* amorphous gallium zinc oxide with an atomic Ga:Zn ratio of 1:5, O atom (bonded to 4 Zn at 1.87 to 2.27 Å), quenched structure 6, no defects: r2SCAN with semicore states (remark: such values missed their lab check; a learned potential made the glass) quadrupole coupling C_Q of ¹⁷O -3.11 MHz
* a-InGaZnO (In:Ga:Zn = 1:3:6), In atom (bonded to 5 O; 3.42 Å from the defect) at interstitial H (charge -1; as H on metal; nearest metals Zn at 1.7 Å, Zn at 1.7 Å, Zn at 3.1 Å, Zn at 3.1 Å and Zn at 3.3 Å): r2SCAN meta-GGA (remark: not checked against measurements; a learned potential made the glass; usually not the lowest form at this charge; without the cell's charged background, about 0.2 eV higher per unit of positive charge; with the core hole its sign may differ) initial-state In 1s binding-energy shift (relative to its element's mean in the defect-free film) -0.12 eV, initial-state In 1s binding-energy shift (relative to the same atom without the defect) 0.10 eV
* rutile SnO2 in P42/mnm, Ca on Sn's site, charge 0, spin 1, about C2v symmetry, nucleus: Sn with 6 O at 2.04 to 2.07 Å, 4.73 Å from the atom with the most spin, mean of 4 alike: DD-PBE0 on HSE06 geometries (remark: the isotropic part lacks core polarization) isotropic ¹¹⁹Sn hyperfine coupling a 7.98 MHz, axial ¹¹⁹Sn hyperfine coupling b (A∥ = a + 2b) -0.51 MHz
* reaction Ru(hfac)2(CO)2* → Ru(hfac)(CO)2* + hfac* on Ru(0001) precovered with 3.8 NH per nm², 1.59 nm² cell, hfac: hexafluoroacetylacetonate: r2SCAN+rVV10//rev-vdW-DF2 (remark: the same calculation in rev-vdW-DF2 missed its lab check on clean surfaces' barriers; DFT didn't follow the whole path) activation barrier from the adsorbed reactant 0.77 eV